DFT results

r²SCAN, from the optical spectrum gives Fe₈Ga in R-3 a free-carrier plasma frequency ωp of 5.59 eV.

r2SCAN gives the (10-1) surface of Ni7Sn8 in P2/m (no spin) a surface energy of 1.01 J m-2.

Ziman's formula (on r²SCAN's electron-phonon coupling, with PBEsol's spin-orbit correction) predicts that Pd₅CdSb in P4/mmm has a (1/ρ)(dρ/dT) of the phonon-limited resistivity at 300 K in r2SCAN with any SOC correction of 0.349 % per K.

r2SCAN predicts that MnP-type WP in Pnma has a shear modulus of elasticity of 130 GPa and a tensile modulus of 327 GPa.

HSE06 predicts that luzonite-type Ga₃AlAs₄ has a calculated smallest direct gap of 1.75 eV. In experiments on Ga0.75Al0.25As (alloy, F-43m), the band gap is 1.81 eV (film, 300 K, direct, reflectivity).

r2SCAN predicts that Al₂S₃(0001) in R-3c has an ionisation energy of 7.31 eV.

r2SCAN predicts that Ni₃RuSi₄ in Pm has a volume per atom of 12.3 A^3/atom.

r2SCAN predicts that Ag₂P₃(010) in C2/m (remark: may be polar) has a surface energy of 0.87 J m-2.

Boltzmann equation in the hybrid HSE06 gives SrThV2O8 in I-4m2 a coherence fraction κC/κL at 300 K (HSE06, BTE) of 4.37 %, a κL anisotropy (max/min) at 300 K from the HSE06 phonon BTE of 1.31, a smallest principal value of the HSE06 BTE lattice thermal conductivity tensor at 300 K of 5.58 W/(m·K), a mean frequency-normalised phonon linewidth at 300 K from HSE06 Boltzmann transport of 2.03 % and a directionally averaged HSE06 κL at 300 K of 6.2 W/(m·K).

r²SCAN+rVV10 predicts that spinel HgAl₂S₄ has a calculated smallest direct gap of 1.77 eV.

AMSET without the carriers' screening of phonons (r²SCAN's bands fitted to HSE06's, with spin-orbit coupling) gives Ag₂CdGeTe₄ in Pc (temperature: 600, bands: hse06, carriers: holes, doping: 19) a p-type Seebeck coefficient S (10¹⁹ cm⁻³, 600 K, AMSET) of 367 uV/K, a maximum p-type power factor at 600 K from AMSET of 15.9 μW/(cm K²), a maximum p-type power factor along the best axis at 600 K from AMSET of 16.9 μW/(cm K²), a p-type power factor anisotropy at 600 K (AMSET, best-axis peak over worst-axis value at the same doping) of 1.1 and a figure of merit zT at 600 K and optimal hole doping, using an assumed value of κl of 0.63.

PBEsol predicts that NpPd₇ in Fm-3m has a heat of formation of -0.23 eV atom⁻¹.

r2SCAN predicts that YRhSi in Pnma has an electrical resistivity due to phonon scattering at 300 K in the direction of highest conductivity (r²SCAN plus any spin-orbit coupling correction) of 35.88 μΩ cm.

PBEsol, with the gap widened to HSE06's predicts that ZnSnAsP in I2₁2₁2₁ has a high-frequency dielectric constant with the band gap corrected to the HSE06 value of 11.3 and a static dielectric constant ε0 with a scissor correction to the HSE06 gap of 13.6.

r²SCAN+rVV10 predicts that HgBeS₂ in I-42d has a volume per atom of 19.0 A^3/atom.

derived from AMSET without the carriers' screening of phonons (r²SCAN's bands fitted to HSE06's, with spin-orbit coupling), and from the phonons' Boltzmann equation (r²SCAN) gives BeCdSi2As4 in I-4 a figure of merit zT at 600 K and optimal electron doping, with κl scaled from its 300 K value of 0.412.